Calculated properties

r2SCAN meta-GGA predicts that Ge in Si(001) at −4% strain under H at Δμ = −0.145 eV has an E_surf of 0.422 J m-2, a surface-clearing potential of -1.02 eV, a margin to a phase boundary of 0.043 eV and a segregation energy E_seg of -0.0171 eV. Our DFT code (r2SCAN) predicts that Ge solute in (001)-oriented Si (−3% strain) in contact with Sb at Δμ = −0.42 eV has an E_surf of 0.813 J m-2, a mean surface stress of -0.675 N/m, a margin to a phase boundary of 0.57 eV and a segregation energy E_seg of -0.0563 eV. VASP (PBE) gives Sn in Ge(001) under Cl at Δμ = −0.02 eV an E_surf of 0.186 J m-2, a mean surface stress of -0.123 N/m, a margin to a phase boundary of 0.63 eV and a segregation energy E_seg of -0.224 eV.